Computed values

With r2SCAN meta-GGA, we obtain for Mn2Ge (P63/mmc) a V/N of 13.8 Å3/atom.

Calculations on Pd4InGaAl4 (C2/m) with DFT-LDA (remark: doubtful: it includes the strain energy of another functional's geometry) yield a formation energy from the elements of -0.68 eV atom⁻¹.

Calculations on tetragonal Al2SbAs (P4/mmm) (+2.4% uniaxial strain parallel to [110]) with HSE06 hybrid DFT yield a V/N of 21.1 Å3/atom.

Calculations on rhombohedral HfGe4SiN8 (R3m) with PET-OMat-S (machine-learned potential) yield a single-crystal elastic constant C44 of 130.8 GPa, a Hill-averaged Poisson ratio of 0.220, an aggregate compressional wave velocity V_P of 7.539 km s⁻¹, a S-wave velocity of the polycrystalline material of 4.517 km s⁻¹ and a θ_D^el of 678.2 K.